Computed values

* surface reaction CH₃CH₂OH_ads → CH₃CH₂O_ads + H_ads on single-crystal Ru(0001): rev-vdW-DF2 (remark: this method missed its lab check) activation barrier from the adsorbed reactant 0.72 eV, energy of the transition state relative to the gas-phase reactant -0.12 eV